DFT results

Compound	Symmetry	Theory	Result
MnInSn2S5	P21	r²SCAN+rVV10	mean atoms-in-molecules (AIM) basin volume for Mn 11.6 Å^3; mean atoms-in-molecules (AIM) basin volume for In 15.1 Å^3; mean atoms-in-molecules (AIM) basin volume for Sn 23.5 Å^3; mean atoms-in-molecules (AIM) basin volume for S 28.4 Å^3
Ba2BiInSe5	Cmc21	r²SCAN+rVV10	mean atoms-in-molecules (AIM) basin volume for Ba 27.1 Å^3; mean atoms-in-molecules (AIM) basin volume for Bi 24.0 Å^3; mean atoms-in-molecules (AIM) basin volume for In 20.3 Å^3; mean atoms-in-molecules (AIM) basin volume for Se 34.9 Å^3
La6Si2AsTe3	C2/m, No. 12	r²SCAN+rVV10	mean atoms-in-molecules (AIM) basin volume for La 24.1 Å^3; mean atoms-in-molecules (AIM) basin volume for Si 37.3 Å^3; mean atoms-in-molecules (AIM) basin volume for As 36.5 Å^3; mean atoms-in-molecules (AIM) basin volume for Te 43.1 Å^3
MgPtAu2	P4/mmm, No. 123	DFT-r2SCAN	mean atoms-in-molecules (AIM) basin volume for Mg 5.3 Å^3; mean atoms-in-molecules (AIM) basin volume for Pt 20.6 Å^3; mean atoms-in-molecules (AIM) basin volume for Au 19.8 Å^3
Cs4Pa3USe12	Im-3m, No. 229	r²SCAN+rVV10	mean atoms-in-molecules (AIM) basin volume for Cs 37.1 Å^3; mean atoms-in-molecules (AIM) basin volume for Pa 19.9 Å^3; mean atoms-in-molecules (AIM) basin volume for U 19.7 Å^3; mean atoms-in-molecules (AIM) basin volume for Se 36.0 Å^3
MnNi6Zn2	Fmmm, No. 69	DFT-r2SCAN	mean atoms-in-molecules (AIM) basin volume for Mn 10.5 Å^3; mean atoms-in-molecules (AIM) basin volume for Ni 11.5 Å^3; mean atoms-in-molecules (AIM) basin volume for Zn 11.2 Å^3
La2CuSbS5	Cmc21, No. 36	DFT-r2SCAN	mean atoms-in-molecules (AIM) basin volume for La 21.1 Å^3; mean atoms-in-molecules (AIM) basin volume for Cu 13.7 Å^3; mean atoms-in-molecules (AIM) basin volume for Sb 22.0 Å^3; mean atoms-in-molecules (AIM) basin volume for S 26.7 Å^3
Sc2Rh5CuSi2	P4/mbm, No. 127	DFT-r2SCAN	mean atoms-in-molecules (AIM) basin volume for Sc 10.3 Å^3; mean atoms-in-molecules (AIM) basin volume for Rh 18.8 Å^3; mean atoms-in-molecules (AIM) basin volume for Cu 12.5 Å^3; mean atoms-in-molecules (AIM) basin volume for Si 10.0 Å^3
Fe3Si4	C2/m	DFT-r2SCAN	mean atoms-in-molecules (AIM) basin volume for Fe 11.4 Å^3; mean atoms-in-molecules (AIM) basin volume for Si 14.4 Å^3
Cs6Au3I2Br	C2/m, No. 12	r²SCAN+rVV10	mean atoms-in-molecules (AIM) basin volume for Cs 41.0 Å^3; mean atoms-in-molecules (AIM) basin volume for Au 52.0 Å^3; mean atoms-in-molecules (AIM) basin volume for I 62.0 Å^3; mean atoms-in-molecules (AIM) basin volume for Br 49.7 Å^3
MgZrTeO6	P-31c, No. 163	DFT-r2SCAN	mean atoms-in-molecules (AIM) basin volume for Mg 5.3 Å^3; mean atoms-in-molecules (AIM) basin volume for Zr 10.2 Å^3; mean atoms-in-molecules (AIM) basin volume for Te 8.4 Å^3; mean atoms-in-molecules (AIM) basin volume for O 14.0 Å^3
HfVPd14	P4/mmm, No. 123	DFT-r2SCAN	mean atoms-in-molecules (AIM) basin volume for Hf 11.8 Å^3; mean atoms-in-molecules (AIM) basin volume for V 10.1 Å^3; mean atoms-in-molecules (AIM) basin volume for Pd 15.7 Å^3
double perovskite Ca2MgIrO6	-	DFT-r2SCAN	mean atoms-in-molecules (AIM) basin volume for Ca 11.4 Å^3; mean atoms-in-molecules (AIM) basin volume for Mg 4.5 Å^3; mean atoms-in-molecules (AIM) basin volume for Ir 10.3 Å^3; mean atoms-in-molecules (AIM) basin volume for O 12.9 Å^3
CaLa2Cr2Ti2O12	C2, No. 5	r²SCAN+U	mean atoms-in-molecules (AIM) basin volume for Ca 11.1 Å^3; mean atoms-in-molecules (AIM) basin volume for La 16.9 Å^3; mean atoms-in-molecules (AIM) basin volume for Cr 6.6 Å^3; mean atoms-in-molecules (AIM) basin volume for Ti 6.7 Å^3; mean atoms-in-molecules (AIM) basin volume for O 12.4 Å^3
Y2CuSi	P21/m, No. 11	DFT-r2SCAN	mean atoms-in-molecules (AIM) basin volume for Y 17.6 Å^3; mean atoms-in-molecules (AIM) basin volume for Cu 23.6 Å^3; mean atoms-in-molecules (AIM) basin volume for Si 29.4 Å^3
wurtzite InP	P63mc, No. 186	r²SCAN+rVV10	mean atoms-in-molecules (AIM) basin volume for In 21.3 Å^3; mean atoms-in-molecules (AIM) basin volume for P 29.6 Å^3
C10H12N2O3S	P-1, No. 2	r²SCAN+rVV10	mean atoms-in-molecules (AIM) basin volume for C 9.8 Å^3; mean atoms-in-molecules (AIM) basin volume for H 5.7 Å^3; mean atoms-in-molecules (AIM) basin volume for O 15.8 Å^3; mean atoms-in-molecules (AIM) basin volume for N 10.6 Å^3; mean atoms-in-molecules (AIM) basin volume for S 25.1 Å^3
CsK2CoO2	I4/mmm, No. 139	DFT-r2SCAN	mean atoms-in-molecules (AIM) basin volume for Cs 35.8 Å^3; mean atoms-in-molecules (AIM) basin volume for K 19.3 Å^3; mean atoms-in-molecules (AIM) basin volume for Co 24.8 Å^3; mean atoms-in-molecules (AIM) basin volume for O 17.8 Å^3
K3NaV2Cl9	C2/m, No. 12	r²SCAN+U+rVV10	mean atoms-in-molecules (AIM) basin volume for K 22.6 Å^3; mean atoms-in-molecules (AIM) basin volume for Na 8.0 Å^3; mean atoms-in-molecules (AIM) basin volume for V 10.0 Å^3; mean atoms-in-molecules (AIM) basin volume for Cl 30.5 Å^3
Li2MgN2H2	Pbcn, No. 60	DFT-r2SCAN	mean atoms-in-molecules (AIM) basin volume for Li 3.1 Å^3; mean atoms-in-molecules (AIM) basin volume for Mg 5.4 Å^3; mean atoms-in-molecules (AIM) basin volume for N 21.2 Å^3; mean atoms-in-molecules (AIM) basin volume for H 4.4 Å^3
SrC2	C2/m, No. 12	DFT-r2SCAN	mean atoms-in-molecules (AIM) basin volume for Sr 18.7 Å^3; mean atoms-in-molecules (AIM) basin volume for C 19.7 Å^3
Zr3Rh2Sn3	P-62m, No. 189	DFT-r2SCAN	mean atoms-in-molecules (AIM) basin volume for Zr 14.5 Å^3; mean atoms-in-molecules (AIM) basin volume for Rh 21.6 Å^3; mean atoms-in-molecules (AIM) basin volume for Sn 24.9 Å^3
La4SiAs2	I-42d	r²SCAN+rVV10	mean atoms-in-molecules (AIM) basin volume for La 24.2 Å^3; mean atoms-in-molecules (AIM) basin volume for Si 33.3 Å^3; mean atoms-in-molecules (AIM) basin volume for As 32.8 Å^3
Cd4BeTe5	I-4	r²SCAN+rVV10	mean atoms-in-molecules (AIM) basin volume for Cd 24.2 Å^3; mean atoms-in-molecules (AIM) basin volume for Be 3.1 Å^3; mean atoms-in-molecules (AIM) basin volume for Te 43.3 Å^3
La3Co4Al2	C2/m, No. 12	DFT-r2SCAN	mean atoms-in-molecules (AIM) basin volume for La 24.3 Å^3; mean atoms-in-molecules (AIM) basin volume for Co 20.5 Å^3; mean atoms-in-molecules (AIM) basin volume for Al 14.9 Å^3
Li2Ba2TeO6	R-3m	DFT-r2SCAN	mean atoms-in-molecules (AIM) basin volume for Li 3.0 Å^3; mean atoms-in-molecules (AIM) basin volume for Ba 23.1 Å^3; mean atoms-in-molecules (AIM) basin volume for Te 8.2 Å^3; mean atoms-in-molecules (AIM) basin volume for O 14.8 Å^3
Y6BiAs2Se3	C2/m, No. 12	r²SCAN+rVV10	mean atoms-in-molecules (AIM) basin volume for Y 16.1 Å^3; mean atoms-in-molecules (AIM) basin volume for Bi 39.6 Å^3; mean atoms-in-molecules (AIM) basin volume for As 33.6 Å^3; mean atoms-in-molecules (AIM) basin volume for Se 32.9 Å^3
CaTi2TeO8	C2/m, No. 12	DFT-r2SCAN	mean atoms-in-molecules (AIM) basin volume for Ca 11.3 Å^3; mean atoms-in-molecules (AIM) basin volume for Ti 7.6 Å^3; mean atoms-in-molecules (AIM) basin volume for Te 8.3 Å^3; mean atoms-in-molecules (AIM) basin volume for O 13.8 Å^3
CdH2SeBr2	Cmc21, No. 36	r²SCAN+rVV10	mean atoms-in-molecules (AIM) basin volume for Cd 18.8 Å^3; mean atoms-in-molecules (AIM) basin volume for H 6.4 Å^3; mean atoms-in-molecules (AIM) basin volume for Se 29.7 Å^3; mean atoms-in-molecules (AIM) basin volume for Br 37.0 Å^3
C14 HoOs2	-	DFT-r2SCAN	mean atoms-in-molecules (AIM) basin volume for Ho 14.3 Å^3; mean atoms-in-molecules (AIM) basin volume for Os 19.3 Å^3
LaGaO3	I4/mcm, No. 140	DFT-r2SCAN	mean atoms-in-molecules (AIM) basin volume for La 17.3 Å^3; mean atoms-in-molecules (AIM) basin volume for Ga 6.6 Å^3; mean atoms-in-molecules (AIM) basin volume for O 11.6 Å^3
LaCuZr2N4	Cmcm, No. 63	DFT-r2SCAN	mean atoms-in-molecules (AIM) basin volume for La 18.0 Å^3; mean atoms-in-molecules (AIM) basin volume for Cu 10.0 Å^3; mean atoms-in-molecules (AIM) basin volume for Zr 11.0 Å^3; mean atoms-in-molecules (AIM) basin volume for N 13.3 Å^3